Calculated properties

Task: estimate the DFT (r2SCAN) result for the (110) PtCs₂H₃F₃ surface in Fmm2 (6.2 Å thin film).
Answer: distance between the film's outermost nuclei 5.420 Å and shortest distance between two atoms 1.537 Å

Q: What does DFT (r2SCAN) give for the (110) fluorite-type ScH₂ surface (10.0 Å thin film)?
A: The distance between the film's outermost nuclei is 8.687 Å and the shortest distance between two atoms is 1.951 Å.

Task: estimate the DFT (PBE) result for the (100) HfO₂ surface in P4₂/nmc (5.4 Å thin film).
Answer: distance between the film's outermost nuclei 3.826 Å

Task: estimate the DFT (PBEsol) result for the (11-20) surface of AgHF2 in R-3m (3.7 Å film).
Answer: distance between the film's outermost nuclei 1.935 Å and shortest distance between two atoms 1.145 Å